HSE06 on r2SCAN geometries gives an In atom (neighbours O at 2.05, 2.08 and 2.11 Å; H at 2.17 Å; nearest metal Zn at 2.68 Å; 1.96 Å from the defect) with the most spin in its sphere at an O vacancy holding one H (charge 0; as H on metal; the missing O was bonded to 2 In, 1 Ga and 1 Zn; nearest metals Ga at 1.8 Å, In at 2.0 Å, In at 2.5 Å, Zn at 2.6 Å and In at 3.2 Å) in low-density a-InGaZnO4 model with ρ = 5.53 g·cm⁻³ (remark: a learned potential made the glass; this form is never the stable one in HSE06) a s-projected atomic spin population (PAW sphere) of 0.156 electrons, a p-orbital spin population in the atom's PAW sphere of 0.095 electrons and an atomic d spin population ρd within the PAW radius of 0.007 electrons.
LAK on r2SCAN geometries gives an O atom (neighbours In at 2.14 Å (which has 4 O), In at 2.21 Å (3 O), In at 2.23 Å (5 O), In at 2.28 Å (6 O); 3.11 Å from the defect) at an O vacancy with one H 2.2 Å away (charge 0; as H on metal; the missing O was bonded to 2 In and 1 Ga; the metals nearest to the vacant site are In at 1.7 Å, Ga at 1.9 Å, In at 2.9 Å, Zn at 3.2 Å and In at 3.4 Å) in amorphous oxide with a metal composition of In:Ga:Zn = 3:1:1 (remark: a learned potential made the glass; it may ionize in a larger cell; this form is never the stable one in HSE06) a s-projected atomic spin population (PAW sphere) of 0.004 electrons and a p-orbital spin population in the atom's PAW sphere of 0.024 electrons.
HSE06 on r2SCAN geometries predicts that a Ga atom (neighbours O at 1.86, 1.88, 1.89, 2.01 and 2.04 Å; nearest metal Ga at 2.84 Å; 4.55 Å from the defect) at an O vacancy (charge +1; the missing O was bonded to 1 Ga and 2 Zn; nearest metals Ga at 1.6 Å, Zn at 1.9 Å, Zn at 2.1 Å, Ga at 2.9 Å and Zn at 3.4 Å) in amorphous Ga-Zn oxide (Ga:Zn = 1:2) (remark: a learned potential made the glass; this form is never the stable one in HSE06) has a s-projected atomic spin population (PAW sphere) of 0.004 electrons, a p-orbital spin population in the atom's PAW sphere of 0.005 electrons and an atomic d spin population ρd within the PAW radius of 0.001 electrons.
HSE06 on r2SCAN geometries predicts that a Ga atom (neighbours O at 1.83, 1.85, 1.88 and 1.91 Å; nearest metal Zn at 3.17 Å; 4.55 Å from the defect) at an O vacancy holding one H (charge 0; as H on metal; the missing O was bonded to 2 Ga and 1 Zn; nearest metals Ga at 1.5 Å, Zn at 2.0 Å, In at 3.0 Å, Zn at 3.2 Å and Zn at 3.3 Å) in amorphous oxide with a metal composition of In:Ga:Zn = 1:1:2 (remark: a learned potential made the glass; this form is never the stable one in HSE06) has a s-projected atomic spin population (PAW sphere) of 0.006 electrons, a p-orbital spin population in the atom's PAW sphere of 0.005 electrons and an atomic d spin population ρd within the PAW radius of 0.001 electrons.